Simulation summary

r2SCAN run on HfSiC₂ (112̄0) [R3m], thickness t = 9.8 Å finished: electron affinity = 2.78 eV
HSE06 run on GaAl4As3Sb2 [R3m], (11-20) surface, 4.2 Å film finished: electron affinity = 3.46 eV
HSE06 run on Al₄GaP₅ (112̄0) [R3m], thickness t = 5.8 Å finished: electron affinity = 4.92 eV
r2SCAN+D3(BJ) run on HfTiS2Se2 [P2/m], sheet, 3 layers finished: electron affinity = 5.56 eV